DFT results

At the PET-OMAD-S (machine-learned potential) level, Sn4HfZr3S12 (Pm) shows an aggregate shear-wave velocity VS of 1.983 km s⁻¹ and a Debye characteristic temperature from elastic data of 230.0 K.
At the GGA-PBEsol level, triclinic As3 Cd2 P1 Pb1 Sn1 (P1) shows an aggregate shear-wave velocity VS of 1.945 km s⁻¹ and a Debye characteristic temperature from elastic data of 213.4 K.
According to PET-MAD-S 1.6 (machine-learned potential), monoclinic Cu2 Ge1 Se1 Te3 Zn1 (Cm) has an aggregate shear-wave velocity VS of 2.074 km s⁻¹ and a Debye characteristic temperature from elastic data of 233.3 K.
At the PET-MAD-S 1.6 (machine-learned potential) level, tetragonal Cd1 Ga1 Hg1 Li1 Te4 (I4̄) shows an aggregate shear-wave velocity VS of 1.528 km s⁻¹ and a Debye characteristic temperature from elastic data of 159.5 K.
At the MACE-MPA-0 (machine-learned potential) level, tetragonal Cu4 Lu1 O8 Y1 (I4̄) shows an aggregate shear-wave velocity VS of 2.853 km s⁻¹ and a Debye characteristic temperature from elastic data of 429.1 K.
According to HSE, LiNi2Cu9 (P-3m1) has an aggregate shear-wave velocity VS of 2.357 km s⁻¹ and a Debye characteristic temperature from elastic data of 346.8 K.
According to r²SCAN, cubic Bi4 Co3 Ni1 Zr4 (P4̄3m) has an aggregate shear-wave velocity VS of 2.565 km s⁻¹ and a Debye characteristic temperature from elastic data of 314.3 K.
At the PET-OMat-S (machine-learned potential) level, orthorhombic Eu2 S1 Se3 (Imm2) shows an aggregate shear-wave velocity VS of 1.634 km s⁻¹ and a Debye characteristic temperature from elastic data of 179.9 K.
At the GGA-PBEsol level, Mg4Ga2BiSbN8 (Pm) shows an aggregate shear-wave velocity VS of 3.378 km s⁻¹ and a Debye characteristic temperature from elastic data of 474.4 K.
According to r²SCAN, monoclinic Ag2 Au2 Sn1 (Cm) has an aggregate shear-wave velocity VS of 0.918 km s⁻¹ and a Debye characteristic temperature from elastic data of 117.5 K.
According to EAM (force field), monoclinic Au2 Pd2 W1 (Cm) has an aggregate shear-wave velocity VS of 1.458 km s⁻¹ and a Debye characteristic temperature from elastic data of 193.3 K.
At the PET-OMAD-S (machine-learned potential) level, monoclinic Al3 As3 In2 N1 Sb1 (Cm) shows an aggregate shear-wave velocity VS of 2.538 km s⁻¹ and a Debye characteristic temperature from elastic data of 299.0 K.
At the PET-OMAD-S (machine-learned potential) level, Pt9Ag2Au4 (P-1) shows an aggregate shear-wave velocity VS of 1.551 km s⁻¹ and a Debye characteristic temperature from elastic data of 209.0 K.
According to r²SCAN, FeCo2Ni2 (I4mm) has an aggregate shear-wave velocity VS of 3.022 km s⁻¹ and a Debye characteristic temperature from elastic data of 455.4 K.
At the GGA-PBEsol level, orthorhombic Fr1 I3 Zn1 (Cmc2₁) shows an aggregate shear-wave velocity VS of 0.911 km s⁻¹ and a Debye characteristic temperature from elastic data of 86.46 K.
At the rigid-ion Morse (force field) level, monoclinic Ge1 O7 Sc2 Si1 (P2₁) shows an aggregate shear-wave velocity VS of 4.379 km s⁻¹ and a Debye characteristic temperature from elastic data of 634.5 K.
At the PET-OMat-S (machine-learned potential) level, monoclinic As1 C4 P3 Ti2 V6 (Cm) shows an aggregate shear-wave velocity VS of 4.719 km s⁻¹ and a Debye characteristic temperature from elastic data of 686.7 K.
At the PET-OMat-S (machine-learned potential) level, Sr7CaNi4 (P1) shows an aggregate shear-wave velocity VS of 1.717 km s⁻¹ and a Debye characteristic temperature from elastic data of 173.2 K.
At the MACE-MPA-0 (machine-learned potential) level, Li12Ta3BiO16 (R3m) shows an aggregate shear-wave velocity VS of 3.205 km s⁻¹ and a Debye characteristic temperature from elastic data of 491.2 K.
According to EAM (force field), monoclinic Ag5 Al2 Cu1 Ni2 (Pm) has an aggregate shear-wave velocity VS of 2.066 km s⁻¹ and a Debye characteristic temperature from elastic data of 277.9 K.
At the PET-OMAD-S (machine-learned potential) level, monoclinic S1 Sc3 Se1 Te1 (C2/c) shows an aggregate shear-wave velocity VS of 2.959 km s⁻¹ and a Debye characteristic temperature from elastic data of 359.9 K.
According to PET-MAD-S 1.6 (machine-learned potential), Ba4Ca5Se3Te6 (C2) has an aggregate shear-wave velocity VS of 2.179 km s⁻¹ and a Debye characteristic temperature from elastic data of 220.3 K.
According to MACE-MPA-0 (machine-learned potential), monoclinic Cd1 Mg2 O5 Zn2 (C2) has an aggregate shear-wave velocity VS of 2.762 km s⁻¹ and a Debye characteristic temperature from elastic data of 392.3 K.
At the PET-OMat-S (machine-learned potential) level, monoclinic Ag2 In2 S1 Se1 Te2 (C2) shows an aggregate shear-wave velocity VS of 1.573 km s⁻¹ and a Debye characteristic temperature from elastic data of 167.8 K.